First-principles data

According to ωB97M-V/C-PCM//B3LYP-D4, the aqueous cleavage of the Si-Si bond of Si(OH)-Si at a corner of a ten-atom cage cut from silicon and capped with H, as on a (111) face (a cluster model of silicon) by water (3 additional explicit water molecules, pure water, associative mechanism) (remark: this method missed its lab check; the vibrations don't confirm a saddle) has a free energy of TS1 (Si–O formation with H transfer) relative to the isolated reactants at 25 °C of 106.5 kJ mol⁻¹. According to rev-vdW-DF2//r²SCAN+rVV10, an inhibitor layer of trimethoxy(propyl)silane (bound by Si(nPr)(OMe)3 → SiC5H13O2* + CH3O*) on a-MoO$_3$ surface (4.1 OH nm⁻²) representing the native oxide of molybdenum (supercell area of 1.46 nm²) (remark: r2SCAN+rVV10 missed its lab check on layers' densities and losses; not fully relaxed; one patch of a glass that a learned potential made; the reference surface relaxed to a lower form) has a number of molecules per unit area at saturation (until sites run out or further molecules gain over 0.5 eV less than the first) of 1.4 molecules per nm².